Simulation summary

Zr₄Mo₄CN₇ (#6), neutral V_Mo (site 3 of 4), 32-site supercell, all Δμ = 0 relative to the elemental phases | r²SCAN+SOC (remark: doubtful: it includes the strain energy of another functional's geometry) | ΔE_f: 1.0 eV
Ti₄CuAg₁₁ (#221) | MACE-MPA-0 (machine-learned potential) | bulk modulus: 89 GPa
Rh₃BSn (#140) | r²SCAN+SOC | DOS within ~0.4 eV of E_F: 0.456 states/eV per atom
Ti₂V₂GaS₈ (#44) | GGA-PBEsol | calculated band gap E_g: 0.0 eV
Zr3Rh2AuAl3 (P-62m), neutral Au-on-Zr antisite, 27-atom cell | r²SCAN | DOS within ~0.4 eV of E_F: 0.445 states/eV per atom
(100)-oriented EuGa₂Al₂ surface (#139), thickness t = 8.4 Å | r²SCAN | electron spin polarization in an energy window around E_F: 48.48 % | highest spin moment of any atom: 7.009 μ_B
Ga2PAs (Pmc21), neutral As vacancy (site 1 of 2), 32-atom cell, from the pure elements | r²SCAN+D4 (remark: doubtful: it includes the strain energy of another functional's geometry) | ΔE_f: 3.7 eV
PdSnSe₄ (#12), isolated sheet, 4-layer-thick film | HISS | calculated band gap E_g: 0.9 eV
(010)-oriented CrPtNi₃ surface (#12), thickness t = 7.2 Å | GGA-PBEsol | WF: 5.0 eV
(010)-oriented ordered InP₀.₄Sb₀.₆ surface (#71), thickness t = 5.8 Å | HSE | calculated band gap E_g: 0.0 eV
Sc₄Sb₂AsTe (#10), Ga_Sc (next to 2 As, 3 Sb and 1 Te), 1-in-16 replacement | PET-OMat-S (machine-learned potential) | substitution energy: 2.6 eV
Cu3Si (C2/m), neutral Cu vacancy (site 2 of 3), 32-atom cell, Cu-rich | GGA-PBEsol | ΔE_f: 0.8 eV
Pd₂In₃Pb (#42) | DFT-LDA | DOS within ~0.4 eV of E_F: 0.405 states/eV per atom | energy of mixing ΔE_mix (reference states: PdIn₂ and PdPb₂, both in space group I4/mcm): 6.805 meV atom⁻¹
Sc₃Ir₂Sn (#123), neutral Sn_Ir, 24-site supercell, all Δμ = 0 relative to the elemental phases | optPBE-vdW (remark: doubtful: it includes the strain energy of another functional's geometry) | ΔE_f: 1.8 eV
AsOF (P21), neutral As vacancy, 36-atom cell, from the pure elements | r²SCAN+D3(BJ) (remark: doubtful: it includes the strain energy of another functional's geometry) | ΔE_f: 5.9 eV
TiNbMo2 (P4/mmm), Pb substituting for Mo, 1 in 16 | AM05 | DOS within ~0.4 eV of E_F: 1.063 states/eV per atom